DFT results

DFT-LDA predicts that ordered InSe<sub>0.75</sub>S<sub>0.25</sub> [Pm-3m, cubic] (remark: without LO-TO splitting) has an ω<sub>max</sub>(Γ) of 163 cm^-1.
DFT (PBEsol) gives normal spinel magnesium orthostannate (at 10 GPa) (remark: without LO-TO splitting) an ω<sub>max</sub>(Γ) of 755 cm^-1.